First-principles data

When Ba$_{2}$SiO$_{2}$S$_{2}$(0 1 0) surface [P2$_{1}$/m, monoclinic] (15.1 Å thick) is calculated with hybrid DFT (HSE06), the theoretical smallest direct gap is 4.407 eV. We ran DFT (r2SCAN) on a neutral tungsten vacancy (next to 3 Ag and 9 Al) in Al$_{8}$CuAgW$_{2}$ [P312, trigonal] (36-atom cell, μ$_{i}$ = μ$_{i}$(pure element)) and found that its formation energy is 0.2 eV.